Calculated properties

the gas-phase dissociation SbH2(OtBu) → SbH2 + OtBu
functional: r2SCAN-D4//ωB97X-D3(BJ)
remark: not checked against measurements
BDE at 0 K: 2.52 eV

the gas-phase protolysis TaH3Br2 + H2 → TaH4Br + HBr
functional: r2SCAN-D4//ωB97X-D3(BJ)
remark: the same calculation in ωB97M-V missed its lab check on transition metals' reaction enthalpies
enthalpy change from reactants to products at 298 K: 203.4 kJ/mol

Ti2N (P4_2/mnm), solute Cr atoms, element-rich limits at μ_i = μ_i(pure element) or where a vacancy formation energy reaches zero, other compounds neglected
functional: r2SCAN
remark: this method missed its lab check
activation energy for Ti-vacancy-mediated diffusion at equilibrium under Ti-rich conditions, referenced to the most stable site: 5.94 eV
N-rich equilibrium activation enthalpy of diffusion via V_Ti, with its most stable site as the zero of energy: 3.74 eV

GaN (P6_3mc), ordered Ge-for-Ga substitution (1 per 8 Ga sites), B4 parent lattice, cell formula Ga7GeN8, cell symmetry P3m1, total charge 0, tensile axis [0001], uniaxial stress conditions
functional: r2SCAN
remark: run without spin, though a magnetic state lies lower at the highest stress
transverse strain ε_⊥ orthogonal to [2-1-10] and the load under an applied tensile strain of 11.9%: -1.9 %
transverse strain ε_⊥ orthogonal to [2-1-10] and the load under an applied tensile strain of 12.5%: -2.0 %
transverse strain ε_⊥ orthogonal to [2-1-10] and the load under an applied tensile strain of 13.1%: -2.0 %
transverse strain ε_⊥ orthogonal to [2-1-10] and the load under an applied tensile strain of 13.8%: -2.0 %
transverse strain ε_⊥ orthogonal to [2-1-10] and the load under an applied tensile strain of 14.4%: -2.0 %
transverse strain ε_⊥ orthogonal to [2-1-10] and the load under an applied tensile strain of 15%: -2.0 %

wurtzite AlN (P6_3mc), substitutional silicon impurity at the aluminum site next to a substitutional zinc impurity at the aluminum site, defect charge +1, electron spin 1/2, point symmetry ~C1
functional: r2SCAN on HSE06 geometries
combined contribution of all aluminum atoms to the net spin magnetisation: 0.00 electrons
combined contribution of all nitrogen atoms to the net spin magnetisation: 0.94 electrons
combined contribution of all silicon atoms to the net spin magnetisation: 0.00 electrons
combined contribution of all zinc atoms to the net spin magnetisation: 0.06 electrons

c-Si, indium substitutional next to an interstitial nickel atom, spin-polarized, total moment 0 μB at charge state +1 and 1 μB at charge state 0
functional: r2SCAN
remark: such values missed their lab check
structural relaxation energy of the q = +1 state from the atomic positions of the q = 0 state: 0.05 eV
S_HR in charge state +1, from the geometry of charge state 0: 2.0
effective phonon energy ħΩ in charge state +1, along the +1/0 configuration coordinate: 23 meV
structural relaxation energy of the q = 0 state from the atomic positions of the q = +1 state: 0.05 eV
S_HR in charge state 0, from the geometry of charge state +1: 2.1
effective phonon energy ħΩ in charge state 0, along the +1/0 configuration coordinate: 25 meV

Hf atom occupying an W site in amorphous WSi2, average over sites
functional: RPBE on r2SCAN geometries
remark: not checked against measurements; a learned potential made the glass; only 2 sites gave a value; sites were chosen for an easy hop of the host's atom
energy gained on bringing a W vacancy from far away to a neighbouring site: -0.12 eV

interstitial hydrogen close to the interface of o-HfO2(100) with amorphous Al2O3, 0.2 Å from interface 1 in a-Al2O3, bonded to 1 O for q = +1 and to 2 Al for q = -1
functional: TASK
remark: one site in one model; a metastable level in HSE06; the H stays a proton, with its electrons on the stack's own atoms; its depth differs with its charge; the same calculation in HSE06 missed its lab check
thermodynamic transition level (0/-1) with respect to the valence band maximum of orthorhombic HfO2: 1.68 eV

oxygen vacancy near the Al2O3/Al0.25Ga0.75N(0001) interface, 2.7 Å into the amorphous Al2O3 from interface 1, the Ga face, (0001), of Al0.25Ga0.75N against Al2O3, total charge +2, reaction: H in the O vacancy + H on a nearby anion → the vacancy + H2
functional: r2SCAN
remark: one path at one site in one model; not checked against measurements
barrier for the forward reaction: 1.09 eV

c-In2O3, substitutional magnesium impurity at the indium site next to a substitutional zirconium impurity at the indium site, charge +1, spin 1/2, on the In site with 6 O at a mean 2.18 Å and the In site with 6 O at a mean 2.19 Å, about C1 symmetry, nucleus: O with 1 Mg at 2.19 Å and 2 In at 2.19 to 2.29 Å, with the most spin
functional: HSE06
isotropic hyperfine parameter a for ¹⁷O: -43.4 MHz
anisotropic part b of the ¹⁷O hyperfine interaction (A∥ = a_iso + 2b): -117 MHz
e²qQ/h for ¹⁷O: -13.7 MHz
η: 0.15
integrated spin magnetization in the atom's Voronoi volume: 0.784 electrons
PAW-sphere s spin population of the atom: 0.011 electrons

gaseous VH(OEt)3, name: triethoxohydridovanadium
functional: ωB97X-D3(BJ)
vanadium–hydrogen distance (centre to ligand): 1.627 Å
shortest V–O bond length (central atom to ligand): 1.748 Å
longest center-to-ligand V–O distance: 1.777 Å
smallest H–V–O bond angle: 100 °
θ_max(H–V–O): 105 °
smallest angle between two V–O bonds at the same V atom: 110 °

a-InGaO (In:Ga = 1:2), In atom (bonded to 6 O; 3.68 Å from the defect) at an O vacancy holding one H (charge -1; as H on metal; the missing O was bonded to 3 Ga; nearest metals Ga at 1.6 Å, In at 2.2 Å, Ga at 2.3 Å, Ga at 2.9 Å and Ga at 3.4 Å)
functional: r2SCAN
remark: such values missed their lab check, which had only other elements; a learned potential made the glass; metals trap two of the electrons, and in HSE06 such forms are almost never as stable as charge +1; the sign means little, as η is near 1
quadrupole coupling constant C_Q of ¹¹⁵In: 75 MHz
quadrupole asymmetry parameter η: 0.95

the reaction AlCl3* → AlCl2* + Cl* on Al-terminated Al3Ti(110) precovered with 6.4 I per nm², 1.4 nm² cell
functional: RPBE//rev-vdW-DF2
remark: an adsorbed state may be short-lived; the layer has a lower arrangement that the search missed; the saddle has no imaginary mode on a rigid slab; getting through the layer probably has a higher barrier; the saddle is mainly another motion than the bond's breaking
activation energy from the adsorbed reactant: 2.56 eV

gas-phase formation of TaF2I3 and HF from TaF3I2 and HI by protonolysis
functional: ωB97M-V//ωB97X-D3(BJ)
Eckart-barrier tunneling enhancement factor at the highest saddle point at 100 °C: 1.2
Eckart-barrier tunneling enhancement factor at the highest saddle point at 200 °C: 1.1
Eckart-barrier tunneling enhancement factor at the highest saddle point at 300 °C: 1.1
Eckart-barrier tunneling enhancement factor at the highest saddle point at 400 °C: 1

bond-breaking step H2O* → OH* + hydrogen adatom on ruthenium (0001) with a preadsorbed CH2CHCH2 density of 2.9 nm⁻², surface cell area 1.02 nm²
functional: optB88-vdW//rev-vdW-DF2
remark: not checked against measurements
reaction energy with each species adsorbed separately: -0.52 eV

4H-SiC (P63mc), P on C's site next to Si on C's site, 4H polytype, charge +1, Cs symmetry, local vibrational mode: the 2nd highest of 3, in a phonon gap
functional: HSE06 at r2SCAN's lattice
remark: its lab check passed, but had no case like this
harmonic vibrational frequency: 678 cm⁻¹

bare Rh(111) substrate, ordered monolayer of the phosphonic acid C11H23O3P (R-PO(OH)2 → RPO3H* + ½ H2, R = undec-10-enyl), packing density 3.22 molecules/nm², 1 per supercell
functional: rev-vdW-DF2
remark: this kind of calculation missed its lab check; such tilts were far too large
θ_tilt of the chains (vs surface normal): 54 °

a-GaZnO (Ga:Zn = 5:1), O atom (bonded to 3 Ga at 1.87 to 1.91 Å), quenched structure 6, no defects
functional: r2SCAN
remark: such values missed their lab check; a learned potential made the glass
electric quadrupole coupling constant C_Q of the O-17 nucleus: 6.37 MHz
quadrupole asymmetry parameter η: 0.22

hexagonal La2O3 (P-3m1), substitutional zirconium impurity at the lanthanum site next to an oxygen interstitial, charge 0, spin 1/2, about Cs symmetry, nucleus: O with 1 O at 2.12 Å and 5 La at 2.42 to 2.99 Å, with the most spin
functional: PBEsol on HSE06 geometries
remark: this charge is never the stable one
isotropic hyperfine parameter a for ¹⁷O: -77.0 MHz
anisotropic part b of the ¹⁷O hyperfine interaction (A∥ = a_iso + 2b): -66.1 MHz
e²qQ/h for ¹⁷O: -6.62 MHz
integrated spin magnetization in the atom's Voronoi volume: 0.444 electrons

a-InGaZnO4 (6.9 OH/nm²), band of the Ga-O stretch of O bonded to Ga and Si (mixed with the Si-O stretch of O bonded to Ga and Si; 2 modes per cell) at the reacting site after the step O-H* + O-SiH2(NEt2)* → (O)2SiH2* + HNEt2 (earlier: SiH2(NEt2)2 binds at O-H and loses NEt2 as HNEt2), cell area 1.2 nm²
functional: r2SCAN+rVV10
remark: such values missed their lab check in r2SCAN+rVV10; one small patch, and a learned potential made the glass; the product may have lower forms
ν̃_harm of the band's lowest-wavenumber component: 535 cm⁻¹
maximum harmonic wavenumber among the band's modes: 562 cm⁻¹
harmonic wavenumber ν̃ probed by a surface-normal electric field: 559 cm⁻¹
IR frequency in the harmonic approximation, with the E-field along the surface: 543 cm⁻¹

first transition state in the aqueous cleavage of the Ge-O bond of Ge(OH)3-OSiH3 (a cluster model of SiGe's oxide) by acid hydrolysis with H3O⁺, no further explicit waters, etchant at 1 mol/L, associative path; at this point: Ge-O forms and H transfer
functional: ωB97M-V/SMD//B3LYP-D4
Wiberg bond index of the Ge–O bond to the leaving group: 0.47
partial charge on the central Ge from IAO population analysis: 1.79 e
net atomic charge of the leaving O from IAO population analysis: -0.78 e
Wiberg index for the partially formed Ge-O bond: 0.23

bilayer of α-In2Se3-type Ga2Te3 (fourfold side down) in AbBcA BaAcB stacking, stacking sequence read from the bottom up, capital letters denote anions
functional: rev-vdW-DF2 with spin-orbit coupling
remark: not checked against measurements; rough, as the gap is nearly or fully closed; a layer's own planes slip at some shifts, so it may keep its form only by symmetry
VBM at Γ relative to the vacuum level above: -5.158 eV
layer 1 character of the valence-band maximum (bottom layer = 1): 1 %
layer 2 character of the valence-band maximum (bottom layer = 1): 99 %
CB edge position (M point) vs. top vacuum level: -5.271 eV
fraction of the CBM probability density in layer 1 from the bottom: 61 %
fraction of the CBM probability density in layer 2 from the bottom: 39 %

clean α-Al2O3(0001) slab, surface O atom (bonded to 5 Al; 2.2 Å below the adsorbate-free surface's top heavy atom; one of 2 alike) beside the adsorbed product of the step SiH3* → SiH2* + H* (earlier: SiH3(NiPr2) dissociates at its bond to NiPr2), coverage = 0.73/nm2
functional: HSE06 ΔSCF on r2SCAN+rVV10 geometries
remark: its lab check passed, but had no case like this; the product may have lower forms
E_B(O 1s) (adsorbate-free surface E_vac = 0, calibrated to one experimental line): 535.53 eV
O 1s core-level shift with respect to the substrate line: 0.30 eV

monoclinic HfO2 (P21/c), Sc on Hf's site next to Ta on Hf's site, in its lowest form at each charge
functional: HSE06
remark: the supercell may bias an open shell's anisotropy; not checked against measurements
dΔE_f/dε for (001) in-plane biaxial strain (positive in tension), q = -1, ε_F = 0 at the VBM: 5 meV/%
formation energy change per unit tensile strain under [100] uniaxial stress, q = -1, E_F at the valence band maximum: -36 meV/%

heavily Br-doped In2O3 (Ia-3) with 1.04% substitution on the O sublattice (4.8×10²⁰ cm⁻³), neutral dopants arranged periodically, fixed undoped r2SCAN cell, without spin-orbit interaction
functional: LAK on r2SCAN geometries
remark: the same calculation in HSE06 missed its lab check
BM shift (undoped host, RBA, same electron density n): 0.821 eV
rigid-band electron optical effective mass of the undoped host at equal carrier density: 0.335 m₀
unscreened Drude plasma frequency of the pure host with equivalent rigid-band electron doping: 1.40 eV

O-vacancy–2H complex near the interface of an Al2O3 overlayer on GaN(0001), Al2O3/GaN interface #1 (Ga-polar, (0001)), 1.1 Å on the amorphous Al2O3 side
functional: r2SCAN
remark: one site in one model; this method missed its lab check
Ga-H bond length, charge state +2: 1.637 Å
harmonic Ga-H stretch wavenumber, charge state +2: 1592 cm⁻¹
anharmonic ν(Ga-H), q = +2: 1541 cm⁻¹
harmonic Ga-D stretch wavenumber at charge state +2: 1134 cm⁻¹
anharmonic fundamental Ga–²H stretch wavenumber, charge state +2: 1108 cm⁻¹

thermal ALD of Ni on Ni(111) from NiCp(NO), then HI, then H2, doses: 10 Pa for 2 s then 100 Pa for 10 s then 100 Pa for 10 s, with 5 s purges
functional: a mean-field microkinetic model on RPBE//rev-vdW-DF2 (worse than guessing on published processes)
remark: this model missed its lab check; the model has no sink for the precursor's carbon, so any that stays limits growth; etching; that may be false, as this functional puts deposition too far uphill; the precursor alone deposits more if its residues can form a compound
net Ni GPC at 400 °C: -2100 atoms/nm²

Ti2CN (I4_1/amd), zirconium diffusion via vacancies, ordered compound, not a random alloy, X_Ti–V_Ti pair (X = migrating atom)
functional: optB86b-vdW on r2SCAN geometries
remark: the same calculation in r2SCAN missed its lab check; diffusion in real samples may be far faster
diffusion activation energy at the equilibrium vacancy concentration, bulk Ti reference: 10.33 eV

Si vacancy with added 2 H near the interface of pseudomorphic Si0.75Ge0.25 on Si(001), 3.4 Å from interface 1 on the Si0.75Ge0.25 side
functional: r2SCAN
remark: one site in one model; a nearby site is lower; a lower state of another sort isn't counted; not checked against measurements
−ΔE for the capture of 2 free H atoms, with q = 0 before and after capture: 6.03 eV
−ΔE for the capture of 2 free H atoms, with q = -1 before and after capture: 5.97 eV
binding energy relative to 2 atomic H (positive if bound), E_F = 0 at the Si0.75Ge0.25 VBM: 6.03 eV

initially bare Mo(100), then modified (added N: 7.6 per nm²), recoil ejection of N from the surface, kick along the outward normal to the N atom, which has 4 N-Mo bonds to the surface and lies 0.03 Å below the highest atom, 0.79 nm² cell at 0 K, one trajectory after a recoil of 7.563 eV
functional: r2SCAN molecular dynamics
local moment μ_N (within atomic spheres, t = 5.42 fs): 0.00 μ_B
local moment μ_N (within atomic spheres, t = 11.67 fs): 0.00 μ_B
local moment μ_N (within atomic spheres, t = 18.35 fs): 0.92 μ_B
local moment μ_N (within atomic spheres, t = 29.52 fs): 1.49 μ_B
local moment μ_N (within atomic spheres, t = 44.87 fs): 1.71 μ_B
local moment μ_N (within atomic spheres, t = 64.52 fs): 1.82 μ_B

Na interstitial defect near the interface between SiO2 and the underlying Si3N4, host a-Si3N4, depth from interface 2: 4.4 Å, bonded neighbors: 4 N at q = +1, 4 N at q = -1
functional: TASK
remark: one site in one model; the same calculation in HSE06 missed its lab check
(+1/-1) charge transition level above the VBM of amorphous Si3N4: 1.78 eV

cobalt adatom on silver (110)
functional: transition-state theory on r2SCAN+rVV10
remark: this method missed its lab check on barriers; the adatom is metastable, as it's lower once it enters or rearranges the surface; the prefactor is assumed, and may be tenfold off
k_ex per path, adatom ↔ surface atom (T = 25 °C): 4.3e+07 s⁻¹
k_ex per path, adatom ↔ surface atom (T = 100 °C): 3.9e+08 s⁻¹
k_ex per path, adatom ↔ surface atom (T = 250 °C): 4.8e+09 s⁻¹
k_ex per path, adatom ↔ surface atom (T = 400 °C): 1.9e+10 s⁻¹